Simulation summary

The reaction Hf(MeCp)2Me(OMe) → C14H19HfO* + H* (by C-H scission; Hf(MeCp)2Me(OMe) = methoxo(methyl)bis(methylcyclopentadienyl)hafnium) at a full inhibitor layer of ethanol (bound by EtOH → C2H5O* + ½ H2; 5.7 per nm²) on bare Ru(0001) (1.57 nm² cell) was studied in optB88-vdW//r2SCAN+rVV10 (remark: not checked against measurements; an unconfirmed saddle), where its transition-state energy (relative to the separated reactants) equals 1.02 eV, its activation barrier (from the adsorbed state) equals 1.86 eV and its shift of the transition-state energy by the inhibitor (inhibited less uninhibited surface, each at its best site) equals 2.60 eV.
The reaction SiH2(NEt2)2 → SiH(NEt2)2* + H* (SiH2(NEt2)2 = bis(diethylamino)silane) on bare (110) face of tungsten (1.13 nm² surface unit cell) was studied in r2SCAN+rVV10 (remark: this method missed its lab check on barriers), where its transition-state energy (relative to the separated reactants) equals -3.96 eV.
Within r2SCAN+rVV10, the reaction O-H* + Ir(acac)3 → O-Ir(acac)2* + Hacac (Ir(acac)3 = tris(acetylacetonato)iridium) at a full inhibitor layer of (dimethylamino)trimethylsilane (bound by SiMe3(NMe2) + H* → SiC3H9* + C2H7N; 2.8 per nm²) on OH-terminated amorphous SiO₂ (4.1 OH nm⁻²) (1.45 nm² surface unit cell) (remark: not checked against measurements; from a constrained structure, not a true saddle; one patch of a glass that a learned potential made; the slab has a lower form) is found to have a transition-state energy (relative to the separated reactants) of 3.80 eV.
The reaction Ru(EtCp)* + H2 → RuH(EtCp)* + H* (with that H on an atom that held the fragment) on amorphous Si3N4 with 4.3 NH2 and 4.3 NH per nm², carrying the product of N-H* + Ru(EtCp)(dmpd) → N-Ru(EtCp)* + Hdmpd (1.16 nm² surface unit cell) was studied in optB88-vdW//r2SCAN+rVV10 (remark: not checked against measurements; a higher saddle may lie on the way; an unconfirmed saddle; its edge-sharing tetrahedra may be unusually reactive; one patch of a glass that a learned potential made; the precursor's own reaction is doubtful; the reference surface relaxed to a lower form; the slab has a lower form), where its transition-state energy (relative to the separated reactants) equals 0.81 eV.